Relaxed structures from a DFT study of Na on Al's site at the threading edge (a-type) dislocation in AlN (P63mc)

They can include metastable forms and reference structures, such as a clean host or a free molecule. Learned potentials proposed many of the starting structures, and made any amorphous part.

The defect in the dipole's cell (Al339N340Na, charge -1, net moment 1 μB), relaxed in r2SCAN:
680
Lattice="26.4386 0 -0.0002 1.6211 26.9622 -0.0001 0 0 9.9566" pbc="T T T"
Al 18.084 19.353 0.004
Al 19.975 22.037 0.043
Al 16.908 22.131 0.001
Al 18.756 24.682 -0.001
N 23.613 18.952 1.701
N 8.987 9.06 1.825
N 22.216 16.258 1.844
N 25.097 16.414 1.85
N 20.861 19.054 1.765
N 24.277 21.871 1.8
N 19.997 22.003 1.84
N 18.905 0.2 1.903
N 22.174 0.157 1.899
N 25.48 0.262 1.898
N 2.365 0.426 1.897
N 15.579 0.386 1.903
N 5.686 0.596 1.9
N 12.266 0.57 1.903
N 8.976 0.666 1.903
N 20.561 2.828 1.897
N 23.795 2.834 1.897
N 0.63 2.937 1.898
N 17.314 2.909 1.901
N 3.946 3.103 1.899
N 14.01 3.087 1.902
N 7.308 3.307 1.903
N 10.658 3.3 1.905
N 19.003 5.526 1.895
N 22.182 5.485 1.893
N 25.369 5.524 1.894
N 2.157 5.647 1.899
N 15.797 5.644 1.902
N 5.452 5.861 1.908
N 12.513 5.862 1.91
N 8.981 6.249 1.936
N 20.66 8.195 1.884
N 23.723 8.188 1.883
N 17.617 8.293 1.886
N 26.777 8.277 1.884
N 3.339 8.461 1.881
N 14.63 8.473 1.884
N 6.215 8.747 1.859
N 11.759 8.753 1.861
N 22.197 10.89 1.873
N 25.182 10.942 1.873
N 19.217 10.966 1.877
N 1.691 11.12 1.876
N 16.277 11.149 1.881
N 4.595 11.367 1.873
N 13.376 11.383 1.876
N 7.49 11.617 1.861
N 10.483 11.622 1.862
N 20.728 13.626 1.862
N 23.679 13.601 1.858
N 17.811 13.824 1.875
N 26.6 13.778 1.868
N 3.067 14.02 1.875
N 14.903 14.048 1.88
N 5.993 14.232 1.873
N 11.978 14.244 1.875
N 8.986 14.309 1.872
N 19.32 16.474 1.867
N 1.544 16.678 1.87
N 16.426 16.721 1.879
N 4.482 16.876 1.876
N 13.485 16.898 1.881
N 7.476 16.981 1.878
N 10.492 16.988 1.88
N 26.384 19.328 1.865
N 18.03 19.384 1.883
N 2.889 19.51 1.874
N 15.07 19.547 1.885
N 5.915 19.63 1.881
N 12.042 19.649 1.885
N 8.979 19.678 1.884
N 27.425 22.05 1.888
N 16.893 22.124 1.902
N 4.193 22.214 1.888
N 7.381 22.311 1.89
N 10.553 22.33 1.892
N 13.721 22.267 1.895
N 22.147 24.407 1.907
N 25.526 24.547 1.901
N 2.418 24.725 1.893
N 18.749 24.67 1.908
N 15.457 24.83 1.901
N 5.709 24.883 1.895
N 8.964 24.97 1.897
N 12.201 24.951 1.899
Na 22.083 20.95 2.314
Al 22.184 18.043 2.417
Al 25.861 21.072 2.442
Al 18.927 2.007 2.477
Al 22.175 1.964 2.475
Al 25.45 2.056 2.477
Al 2.318 2.216 2.478
Al 15.629 2.178 2.48
Al 5.655 2.397 2.478
Al 12.305 2.373 2.48
Al 8.982 2.479 2.479
Al 20.584 4.625 2.479
Al 23.781 4.632 2.478
Al 0.568 4.728 2.48
Al 17.377 4.707 2.481
Al 3.841 4.889 2.483
Al 14.117 4.876 2.484
Al 7.204 5.097 2.502
Al 10.766 5.091 2.504
Al 19.107 7.323 2.482
Al 22.189 7.281 2.48
Al 25.278 7.32 2.481
Al 1.907 7.438 2.484
Al 16.054 7.439 2.486
Al 4.906 7.626 2.487
Al 13.066 7.628 2.489
Al 7.733 7.93 2.494
Al 10.244 7.933 2.496
Al 20.686 9.988 2.478
Al 23.703 9.981 2.477
Al 17.694 10.091 2.481
Al 26.707 10.072 2.479
Al 3.224 10.259 2.479
Al 14.749 10.275 2.481
Al 6.125 10.522 2.477
Al 11.85 10.53 2.478
Al 8.988 10.759 2.476
Al 22.197 12.674 2.47
Al 25.181 12.727 2.471
Al 19.221 12.757 2.475
Al 1.681 12.915 2.474
Al 16.295 12.95 2.478
Al 4.591 13.156 2.476
Al 13.385 13.173 2.48
Al 7.506 13.369 2.481
Al 10.469 13.373 2.482
Al 20.716 15.405 2.462
Al 23.688 15.373 2.461
Al 17.815 15.621 2.476
Al 26.607 15.566 2.466
Al 3.066 15.814 2.474
Al 14.909 15.845 2.48
Al 6.003 16.008 2.479
Al 11.969 16.02 2.482
Al 8.986 16.08 2.481
Al 25.063 18.189 2.456
Al 19.414 18.283 2.459
Al 1.467 18.475 2.468
Al 16.511 18.52 2.479
Al 4.429 18.661 2.475
Al 13.534 18.684 2.481
Al 7.457 18.762 2.478
Al 10.505 18.769 2.48
Al 18.469 21.146 2.463
Al 2.632 21.283 2.464
Al 15.274 21.327 2.477
Al 5.81 21.412 2.472
Al 12.121 21.434 2.477
Al 8.971 21.462 2.476
Al 23.895 23.592 2.454
Al 20.366 23.685 2.464
Al 27.24 23.823 2.463
Al 17.065 23.908 2.473
Al 4.098 23.996 2.47
Al 7.353 24.099 2.474
Al 10.577 24.12 2.476
Al 13.803 24.055 2.476
Al 22.155 26.247 2.469
Al 25.468 26.34 2.473
Al 18.824 26.445 2.481
Al 2.357 26.509 2.473
Al 15.51 26.623 2.477
Al 5.676 26.674 2.474
Al 8.963 26.768 2.476
Al 12.225 26.75 2.477
N 7.702 7.841 4.347
N 10.274 7.84 4.348
N 8.988 10.729 4.334
N 23.701 15.337 4.333
N 20.701 15.365 4.338
N 22.21 17.947 4.279
N 25.011 18.182 4.325
N 18.923 2.031 4.389
N 22.177 1.988 4.387
N 25.452 2.081 4.386
N 2.321 2.245 4.387
N 15.628 2.199 4.392
N 5.66 2.425 4.393
N 12.299 2.399 4.395
N 8.982 2.503 4.394
N 20.585 4.638 4.383
N 23.782 4.646 4.382
N 0.565 4.746 4.383
N 17.379 4.722 4.386
N 3.838 4.911 4.388
N 14.121 4.894 4.391
N 7.22 5.129 4.397
N 10.749 5.123 4.398
N 19.111 7.319 4.374
N 22.189 7.281 4.373
N 25.274 7.319 4.373
N 1.894 7.43 4.371
N 16.068 7.428 4.374
N 4.876 7.601 4.366
N 13.098 7.601 4.368
N 20.683 9.975 4.366
N 23.706 9.969 4.365
N 17.687 10.073 4.369
N 26.714 10.057 4.366
N 3.23 10.239 4.367
N 14.744 10.253 4.371
N 6.13 10.493 4.358
N 11.847 10.499 4.36
N 19.206 12.732 4.36
N 22.196 12.652 4.354
N 25.195 12.706 4.356
N 1.696 12.895 4.363
N 16.282 12.929 4.369
N 4.606 13.133 4.364
N 13.371 13.15 4.368
N 7.515 13.348 4.356
N 10.461 13.352 4.357
N 26.614 15.549 4.351
N 17.811 15.607 4.365
N 3.078 15.794 4.364
N 14.901 15.824 4.371
N 6.012 15.993 4.364
N 11.962 16.005 4.368
N 8.987 16.067 4.365
N 19.445 18.278 4.358
N 1.448 18.456 4.359
N 16.526 18.504 4.373
N 4.424 18.653 4.369
N 13.538 18.675 4.376
N 7.457 18.758 4.372
N 10.505 18.765 4.374
N 18.519 21.147 4.396
N 25.791 21.072 4.385
N 2.61 21.289 4.38
N 15.294 21.331 4.389
N 5.805 21.42 4.38
N 12.127 21.44 4.383
N 8.971 21.47 4.381
N 23.851 23.629 4.384
N 20.421 23.702 4.392
N 17.072 23.929 4.391
N 27.23 23.852 4.381
N 4.097 24.019 4.383
N 7.354 24.118 4.384
N 10.578 24.137 4.385
N 13.804 24.073 4.388
N 22.153 26.286 4.39
N 25.466 26.363 4.389
N 2.36 26.54 4.386
N 18.83 26.457 4.396
N 15.507 26.648 4.393
N 5.68 26.702 4.388
N 8.965 26.791 4.389
N 12.223 26.773 4.39
Al 5.438 5.87 4.943
Al 12.529 5.867 4.944
Al 8.983 6.305 4.865
Al 8.988 9.002 4.946
Al 22.208 16.237 4.926
Al 25.082 16.408 4.947
Al 18.903 0.221 4.965
Al 22.175 0.178 4.962
Al 25.477 0.282 4.963
Al 15.586 0.397 4.968
Al 2.363 0.452 4.964
Al 5.686 0.618 4.964
Al 12.268 0.587 4.965
Al 8.978 0.683 4.964
Al 20.561 2.842 4.965
Al 17.315 2.928 4.965
Al 23.796 2.853 4.963
Al 0.628 2.959 4.963
Al 3.944 3.128 4.962
Al 14.014 3.104 4.964
Al 7.308 3.331 4.957
Al 10.659 3.323 4.957
Al 19.008 5.534 4.964
Al 22.183 5.494 4.964
Al 25.365 5.536 4.962
Al 2.145 5.659 4.959
Al 15.809 5.653 4.96
Al 20.661 8.193 4.966
Al 23.722 8.188 4.965
Al 17.622 8.286 4.968
Al 26.773 8.273 4.965
Al 3.331 8.448 4.967
Al 14.639 8.459 4.969
Al 6.218 8.713 4.959
Al 11.757 8.717 4.96
Al 22.196 10.883 4.964
Al 25.187 10.933 4.964
Al 19.211 10.956 4.966
Al 1.698 11.106 4.965
Al 16.272 11.135 4.968
Al 4.606 11.347 4.965
Al 13.367 11.361 4.968
Al 7.501 11.59 4.965
Al 10.473 11.594 4.966
Al 20.721 13.614 4.96
Al 23.682 13.589 4.959
Al 17.808 13.817 4.965
Al 26.607 13.767 4.96
Al 3.079 14.002 4.964
Al 14.894 14.03 4.968
Al 6.005 14.215 4.967
Al 11.968 14.226 4.969
Al 8.987 14.294 4.967
Al 19.347 16.486 4.957
Al 1.541 16.664 4.961
Al 16.434 16.707 4.97
Al 4.484 16.862 4.967
Al 13.486 16.883 4.972
Al 7.478 16.972 4.969
Al 10.492 16.978 4.971
Al 23.495 19.017 4.983
Al 20.997 19.105 5.024
Al 26.317 19.309 4.956
Al 18.096 19.362 4.971
Al 2.857 19.5 4.967
Al 15.099 19.535 4.976
Al 5.904 19.626 4.969
Al 12.052 19.645 4.973
Al 8.979 19.676 4.971
N 22.315 20.716 4.951
Al 23.989 21.83 5.02
Al 16.95 22.128 4.974
Al 27.36 22.056 4.96
Al 4.172 22.223 4.965
Al 7.376 22.321 4.967
Al 10.558 22.338 4.969
Al 13.741 22.271 4.971
Al 22.148 24.452 4.96
Al 25.506 24.547 4.96
Al 18.777 24.647 4.973
Al 2.407 24.742 4.963
Al 15.469 24.84 4.969
Al 5.705 24.901 4.965
Al 8.965 24.985 4.966
Al 12.206 24.964 4.967
Al 20.188 21.949 5.076
N 6.215 8.747 6.837
N 11.76 8.753 6.839
N 8.988 9.06 6.803
N 7.49 11.618 6.839
N 10.483 11.622 6.84
N 20.725 13.616 6.839
N 23.68 13.589 6.835
N 26.601 13.775 6.846
N 22.211 16.212 6.787
N 25.094 16.4 6.822
N 19.344 16.494 6.841
N 1.54 16.679 6.849
N 23.575 18.989 6.821
N 26.368 19.322 6.829
N 18.056 19.384 6.848
N 18.906 0.201 6.881
N 22.174 0.159 6.878
N 25.478 0.26 6.876
N 2.364 0.425 6.876
N 15.582 0.38 6.88
N 5.685 0.595 6.878
N 12.267 0.568 6.881
N 8.977 0.666 6.881
N 20.561 2.828 6.875
N 23.795 2.834 6.875
N 0.63 2.936 6.876
N 17.314 2.909 6.879
N 3.946 3.102 6.878
N 14.011 3.085 6.88
N 7.308 3.306 6.882
N 10.659 3.299 6.883
N 19.003 5.525 6.874
N 22.182 5.485 6.871
N 25.369 5.524 6.872
N 2.157 5.646 6.877
N 15.797 5.644 6.88
N 5.452 5.861 6.886
N 12.513 5.862 6.888
N 8.981 6.249 6.914
N 20.659 8.194 6.862
N 23.723 8.187 6.861
N 17.617 8.292 6.864
N 26.777 8.276 6.862
N 3.339 8.461 6.86
N 14.63 8.474 6.863
N 22.197 10.886 6.85
N 25.183 10.938 6.85
N 19.216 10.964 6.854
N 1.692 11.119 6.855
N 16.279 11.152 6.859
N 4.595 11.368 6.851
N 13.377 11.384 6.854
N 17.816 13.831 6.855
N 3.067 14.02 6.853
N 14.905 14.05 6.858
N 5.993 14.233 6.851
N 11.979 14.245 6.853
N 8.986 14.309 6.851
N 16.434 16.725 6.858
N 4.481 16.876 6.854
N 13.49 16.898 6.859
N 7.476 16.981 6.856
N 10.494 16.988 6.858
N 20.951 19.129 6.871
N 2.881 19.51 6.852
N 15.082 19.546 6.864
N 5.912 19.629 6.859
N 12.046 19.649 6.864
N 8.98 19.677 6.862
N 24.117 21.826 6.902
N 20.101 21.949 6.897
N 27.398 22.049 6.861
N 16.912 22.123 6.873
N 4.185 22.212 6.866
N 7.379 22.31 6.868
N 10.555 22.33 6.87
N 13.726 22.266 6.872
N 22.148 24.425 6.883
N 25.516 24.538 6.874
N 18.764 24.649 6.881
N 2.414 24.721 6.872
N 15.462 24.826 6.879
N 5.708 24.881 6.873
N 8.964 24.969 6.875
N 12.202 24.95 6.877
Al 22.509 20.559 7.196
Al 22.196 12.668 7.448
Al 25.184 12.722 7.449
Al 20.715 15.388 7.441
Al 23.69 15.355 7.436
Al 26.604 15.562 7.446
Al 22.212 17.93 7.421
Al 25.052 18.173 7.425
Al 19.438 18.3 7.439
Al 1.454 18.476 7.448
Al 18.486 21.147 7.423
Al 25.838 21.062 7.423
Al 2.62 21.283 7.44
Al 15.283 21.328 7.448
Al 5.807 21.412 7.449
Al 20.393 23.674 7.446
Al 27.231 23.823 7.444
Al 17.072 23.906 7.449
Al 4.096 23.995 7.449
Al 18.926 2.008 7.456
Al 22.176 1.965 7.454
Al 25.449 2.054 7.455
Al 2.318 2.215 7.456
Al 15.63 2.174 7.457
Al 5.655 2.396 7.456
Al 12.305 2.372 7.458
Al 8.982 2.479 7.457
Al 20.584 4.625 7.457
Al 23.781 4.631 7.457
Al 0.568 4.728 7.458
Al 17.377 4.707 7.459
Al 3.841 4.889 7.461
Al 14.117 4.875 7.462
Al 7.204 5.097 7.481
Al 10.767 5.09 7.482
Al 19.106 7.322 7.46
Al 22.189 7.281 7.458
Al 25.278 7.32 7.459
Al 1.908 7.437 7.462
Al 16.054 7.439 7.464
Al 4.907 7.626 7.465
Al 13.066 7.629 7.467
Al 7.733 7.93 7.472
Al 10.244 7.933 7.474
Al 20.686 9.986 7.456
Al 23.704 9.979 7.455
Al 17.693 10.09 7.459
Al 26.708 10.07 7.457
Al 3.225 10.258 7.457
Al 14.75 10.277 7.459
Al 6.125 10.522 7.455
Al 11.851 10.53 7.457
Al 8.988 10.759 7.455
Al 19.219 12.752 7.453
Al 1.681 12.914 7.452
Al 16.298 12.954 7.456
Al 4.591 13.157 7.455
Al 13.386 13.175 7.458
Al 7.506 13.369 7.459
Al 10.469 13.374 7.46
Al 17.828 15.633 7.452
Al 3.064 15.815 7.453
Al 14.916 15.847 7.458
Al 6.002 16.008 7.457
Al 11.972 16.021 7.46
Al 8.987 16.08 7.459
Al 16.529 18.524 7.457
Al 4.425 18.662 7.453
Al 13.54 18.685 7.459
Al 7.456 18.763 7.456
Al 10.507 18.77 7.458
Al 12.124 21.434 7.454
Al 8.971 21.462 7.453
Al 23.874 23.606 7.451
Al 7.352 24.099 7.452
Al 10.578 24.12 7.454
Al 13.805 24.054 7.454
Al 22.154 26.254 7.451
Al 25.467 26.334 7.45
Al 18.828 26.434 7.451
Al 2.356 26.507 7.452
Al 15.512 26.621 7.454
Al 5.676 26.673 7.452
Al 12.225 26.75 7.455
Al 8.963 26.767 7.454
N 22.571 20.633 9.249
N 1.895 7.429 9.349
N 4.876 7.601 9.344
N 13.097 7.602 9.346
N 7.702 7.841 9.325
N 10.274 7.84 9.326
N 20.683 9.973 9.345
N 23.706 9.967 9.343
N 17.686 10.071 9.347
N 26.715 10.055 9.344
N 3.231 10.238 9.345
N 14.743 10.253 9.348
N 6.13 10.493 9.336
N 11.846 10.499 9.338
N 8.988 10.729 9.312
N 22.196 12.647 9.333
N 19.204 12.726 9.339
N 25.198 12.7 9.334
N 1.698 12.892 9.341
N 16.281 12.928 9.346
N 4.607 13.133 9.342
N 13.37 13.15 9.346
N 7.515 13.348 9.334
N 10.461 13.352 9.335
N 23.703 15.323 9.314
N 20.699 15.353 9.322
N 26.617 15.542 9.331
N 17.809 15.603 9.339
N 3.079 15.792 9.342
N 14.899 15.823 9.348
N 6.012 15.992 9.343
N 11.961 16.004 9.346
N 8.986 16.067 9.343
N 22.213 17.87 9.259
N 25.048 18.155 9.286
N 19.407 18.258 9.308
N 1.458 18.454 9.338
N 4.428 18.652 9.346
N 7.458 18.758 9.35
N 18.444 21.138 9.348
N 25.846 21.056 9.337
N 18.923 2.033 9.368
N 22.178 1.988 9.366
N 25.452 2.082 9.364
N 2.321 2.246 9.366
N 15.626 2.204 9.368
N 5.66 2.425 9.371
N 12.299 2.401 9.373
N 8.981 2.503 9.373
N 20.585 4.638 9.361
N 23.782 4.646 9.36
N 0.566 4.746 9.362
N 17.379 4.722 9.364
N 3.838 4.911 9.367
N 14.12 4.895 9.369
N 7.22 5.129 9.375
N 10.748 5.124 9.376
N 19.111 7.318 9.353
N 22.189 7.28 9.351
N 25.275 7.318 9.351
N 16.068 7.428 9.352
N 16.517 18.504 9.351
N 13.533 18.674 9.353
N 10.504 18.764 9.352
N 2.62 21.291 9.355
N 15.276 21.332 9.362
N 5.807 21.421 9.357
N 12.122 21.44 9.361
N 8.971 21.47 9.358
N 20.392 23.744 9.364
N 23.859 23.651 9.367
N 17.065 23.932 9.372
N 27.231 23.851 9.362
N 4.099 24.02 9.361
N 7.355 24.119 9.362
N 10.577 24.137 9.364
N 13.801 24.074 9.366
N 22.151 26.286 9.373
N 25.47 26.364 9.366
N 2.36 26.54 9.364
N 18.822 26.474 9.367
N 5.681 26.703 9.366
N 15.505 26.651 9.37
N 8.965 26.792 9.367
N 12.222 26.774 9.368
Al 8.983 6.305 9.843
Al 23.507 19.036 9.806
Al 18.902 0.223 9.943
Al 22.176 0.176 9.939
Al 25.477 0.282 9.941
Al 15.581 0.406 9.946
Al 2.363 0.452 9.942
Al 5.686 0.618 9.942
Al 12.266 0.589 9.944
Al 8.977 0.684 9.942
Al 20.561 2.843 9.943
Al 17.314 2.929 9.943
Al 23.796 2.852 9.942
Al 0.629 2.959 9.941
Al 3.944 3.128 9.94
Al 14.013 3.107 9.942
Al 7.308 3.332 9.935
Al 10.659 3.324 9.935
Al 19.008 5.533 9.942
Al 22.183 5.494 9.942
Al 25.365 5.535 9.94
Al 2.146 5.658 9.937
Al 15.808 5.653 9.939
Al 5.438 5.87 9.921
Al 12.528 5.868 9.922
Al 20.66 8.192 9.944
Al 23.722 8.187 9.943
Al 17.621 8.285 9.946
Al 26.774 8.272 9.944
Al 3.331 8.448 9.945
Al 14.638 8.459 9.947
Al 6.218 8.713 9.937
Al 11.757 8.717 9.939
Al 8.988 9.002 9.924
Al 22.196 10.88 9.943
Al 25.188 10.93 9.943
Al 19.21 10.953 9.945
Al 1.699 11.104 9.943
Al 16.271 11.134 9.946
Al 4.606 11.346 9.943
Al 13.367 11.361 9.946
Al 7.501 11.59 9.943
Al 10.473 11.594 9.944
Al 20.718 13.605 9.941
Al 23.685 13.58 9.938
Al 17.806 13.814 9.942
Al 26.609 13.764 9.938
Al 3.08 14.001 9.942
Al 14.893 14.029 9.947
Al 6.005 14.214 9.945
Al 11.968 14.225 9.948
Al 8.987 14.294 9.945
Al 22.211 16.204 9.944
Al 25.084 16.405 9.926
Al 19.342 16.477 9.94
Al 1.542 16.662 9.937
Al 16.432 16.705 9.947
Al 4.485 16.862 9.945
Al 7.478 16.972 9.947
Al 10.492 16.978 9.949
Al 20.98 19.036 9.925
Al 26.324 19.301 9.938
Al 2.862 19.501 9.944
Al 5.906 19.627 9.947
Al 8.979 19.676 9.949
Al 24.044 21.792 9.88
Al 27.374 22.052 9.939
Al 4.176 22.224 9.943
Al 7.377 22.321 9.945
Al 10.556 22.338 9.947
Al 13.73 22.273 9.949
Al 22.15 24.446 9.941
Al 25.505 24.548 9.942
Al 2.407 24.743 9.941
Al 15.462 24.845 9.948
Al 5.706 24.902 9.943
Al 8.964 24.986 9.944
Al 12.203 24.966 9.946
Al 13.485 16.883 9.95
Al 15.091 19.535 9.953
Al 12.049 19.645 9.951
